Computed values

Formula & Case & Functional & Remark & Result \\
\hline
2H-MoSe2:Fe (P63/mmc, [Fe] = 6.7×10²⁰ cm⁻³, 4.17% of Mo sites) & bulk vdW solid, neutral dopant array, undoped-host lattice parameters from r2SCAN+rVV10, site point group mm2, SOC off & LAK on r2SCAN+rVV10 geometries & not checked against measurements; another form is close in energy, and other methods may prefer it & shift on doping of the lowest level into which the valence band edge splits (majority spin) -0.332 eV; spectral weight of the lowest level into which the valence band edge splits (majority spin) 25 %; shift on doping of the second-lowest level into which the valence band edge splits (majority spin) 0.044 eV; spectral weight of the second-lowest level into which the valence band edge splits (majority spin) 67 % \\
anatase TiO2 (I41/amd) with Ge/(Ge+Ti) = 3.12% (9.1×10²⁰ cm⁻³) & non-SOC calculation, ordered array of neutral impurities, host at its undoped r2SCAN lattice constants & r2SCAN & not checked against measurements & shift on doping of the lowest level into which the valence band edge splits -0.071 eV; spectral weight of the lowest level into which the valence band edge splits 14 %; shift on doping of the second-lowest level into which the valence band edge splits 0.018 eV; spectral weight of the second-lowest level into which the valence band edge splits 85 % \\